First-principles data

| compound | system | functional | remark | R(H-Cl) in the transition-state geometry, new bond [Å] | R(Hf-O) in the transition-state geometry, new bond [Å] | TS bond length of the O–H bond that is cleaved [Å] | TS bond length of the Hf–Cl bond that is cleaved [Å] | lower bound on the TS imaginary frequency [cm⁻¹] |
|---|---|---|---|---|---|---|---|---|
| dried amorphous SiO2, with strained, exposed Si and 1.4 free OH per nm² | reaction O-H* + HfCl4 → O-HfCl3* + HCl (first ligand exchange), in-plane supercell area 1.45 nm² | r2SCAN+rVV10 | one patch of a glass that a learned potential made | 1.43 | 2.04 | 1.39 | 2.77 | 384 |